Simulation summary

With HSE06, we obtain for CaScLi₂Ga₂ in P3̄m1 (same cell size and shape as CaScCu₂Ga₂) a DOS within ~0.2 eV of EF of 0.425 states/eV per atom. Calculations on AlIn₂AuO₆ in P1̄ with HSE06 yield an effective mass of electrons of 0.30 mₑ. With PBEsol, we obtain for ScAu₄ in C2/m an average of the 12 shortest interatomic distances from the Sc site of 2.892 Å. With PBEsol, we obtain for corundum-type In2O3 in R-3c (-1.5% biaxial strain in the (11-20) plane) (remark: doubtful) a mean electronic dielectric constant ε∞ of 5.094 and a directionally averaged long-wavelength refractive index of 2.257. Experiment gives unstrained In2O3 (Ia-3) an electronic permittivity of 3.95. Experiment gives unstrained In2O3 (cubic, Tl2O3 type, Ia-3) a refractive index of 2.08 (at 589.3 nm). Calculations on MnCo₃Ga₄ in P4/mmm (+3% uniaxial deformation along [001], cell otherwise fixed) with PBEsol+DMFT yield a long-time d-shell moment in the paramagnet (maximum over sites) of 2.901 μB and a maximum equal-time d-shell moment of 3.225 μB. With HSE06, we obtain for NaLiIn₂Te₄ in I4̄ a computed band gap of 2.19 eV. With PBEsol, we obtain for Nb2Cr in I4/mcm a DOS within ~0.2 eV of EF of 1.294 states/eV per atom, a shear modulus (VRH average) of 29.71 GPa, a VRH Young's modulus of 84.71 GPa, an elastic stiffness coefficient c11 of 236.5 GPa, an elastic stiffness coefficient c12 of 181.2 GPa and an elastic stiffness coefficient c13 of 165.8 GPa. Calculations on Pb3Ge5 in R3m with vdW-DF-C09 yield an E_f of 0.21 eV/atom. With DD-r2SCANH, we obtain for MgY₂O₄ in Fd3̄m a computed band gap of 6.93 eV. With r2SCAN, we obtain for BaAgSn₃ in I4mm (same cell size and shape as BaCuSn₃) a DOS within ~0.2 eV of EF of 0.218 states/eV per atom. With PBEsol, we obtain for PtAgC₄N₄ in Cmcm a DOS within ~0.4 eV of EF of 0.316 states/eV per atom. Calculations on Ca2AuZn2 in Immm with N12 yield a cell volume per atom of 22.3 Å3/atom. With r2SCAN, we obtain for CoSnGe in F4̄3m a calculated density of 8.130 g/cm3, a mean nearest-neighbor separation of 2.551 Å, an average nearest-neighbor distance around Sn (CN = 4) of 2.551 Å and an average nearest-neighbor distance around Ge (CN = 4) of 2.551 Å. Calculations on TiVMoIr in F-43m with PBEsol yield an E_f of -0.54 eV/atom. With SevenNet-l3i5 (machine-learned potential), we obtain for Mn₄AlC in I422 a lowest zone-centre optic mode frequency (negative when imaginary) of -137.7 cm⁻¹. With r2SCAN, we obtain for Bi₂O₂Se (bismuth oxyselenide) in I4/mmm (-1.5% equibiaxial strain in (110)) an energy difference ΔE with respect to the unstrained lattice of 5.097 meV/atom and an avg. in-plane stress (+ = tension) of -2.792 GPa. With HSE06, we obtain for Mo₆As₅P in P6̄2m a lowest zone-centre optic mode frequency (negative when imaginary) of 148.3 cm⁻¹. Calculations on Ti₃NbN₄ in I4/mmm with r2SCAN yield a cell volume per atom of 9.8 Å3/atom. Calculations on Sc₂HfN in Immm (+2.4% equibiaxial strain in (001)) with r2SCAN (remark: without LO-TO splitting) yield a highest-frequency Γ mode without LO–TO splitting of 488 cm⁻¹. Calculations on BiSb₃S₄Br₄ in P1 with LDA (remark: doubtful: it includes the strain energy of another functional's geometry) yield an E_f of -0.65 eV/atom. Calculations on FrLiCdTeSe in C222₁ with PBEsol (remark: doubtful: two programs disagree under PBEsol; without LO-TO splitting) yield a highest-frequency Γ mode without LO–TO splitting of 309 cm⁻¹. With AM05, we obtain for CaP3 in C2/m a cell volume per atom of 19.9 Å3/atom. With r2SCAN, we obtain for Mg₂Pb₄S₅Se in Pmm2 a computed band gap of 0.88 eV. With r2SCAN, we obtain for Ba₃CaS₄ in Cmmm a computed direct band gap of 2.528 eV. With PBEsol, we obtain for Rb₆Te₂SeS in P3 an E_f of -0.98 eV/atom. With HSE06, we obtain for LiSrCuCl₆ in P312 a magnetization M of 0.22 μ_B/atom. With r2SCAN, we obtain for B₂PSb in R3m (+1.5% equibiaxial strain in (0001)) a cell volume per atom of 15.2 Å3/atom. Calculations on Pd2CuIn in P4/mmm with PBEsol yield a cell volume per atom of 15.0 Å3/atom. With r2SCAN, we obtain for Mg₆Cu₂AuBi₃ in Immm an E_f of -0.08 eV/atom. With r2SCAN, we obtain for MgZn4SSe4 in I-4m2 (-1% uniaxial strain along [001]) a computed direct band gap of 2.225 eV. Calculations on MnO (manganese(II) oxide) in P4₂/mmc with PBEsol (remark: not the ground state) yield a calculated density of 5.468 g/cm3, a mean nearest-neighbor separation of 1.928 Å, a unit-cell parameter a of 2.936 Å, a lattice parameter c of 4.999 Å and an average of the 4 shortest interatomic distances from the Mn site of 1.928 Å. Experiment gives MnO (manganosite, Fm-3m) a density of 5.44 g/cm³. Calculations on SnCo₃Ge₂ in P6/mmm with HSE06 yield a DOS within ~0.2 eV of EF of 0.236 states/eV per atom.